Q: What does PBE0-D3(BJ) give for gaseous [Sr(NEt2)2]2?
A: The shortest Sr-N distance, centre to ligand is 2.369 angstrom, the maximum centre–ligand Sr–N bond distance is 2.778 angstrom, the intrinsic atomic orbital charge on the central Sr is 1.77 e, the QTAIM charge on the central Sr is 1.57 e and the M···M distance (M = central atom) is 3.267 angstrom.

Q: What does PBE0-D3(BJ) give for gaseous Sr(Me-amd)2 (Me-amd: N,N'-dimethylacetamidinato)?
A: The shortest Sr-N distance, centre to ligand is 2.477 angstrom, the maximum centre–ligand Sr–N bond distance is 2.480 angstrom, the intrinsic atomic orbital charge on the central Sr is 1.79 e and the QTAIM charge on the central Sr is 1.64 e.